Calculated properties

Task: estimate the LDA result for tetragonal Hf2ZrSnO8 (I-42m) (remark: doubtful: it includes the strain energy of another functional's geometry).
Answer: mixing energy relative to HfZrO4 and HfSnO4 in the P-4m2 structure -10.81 meV atom⁻¹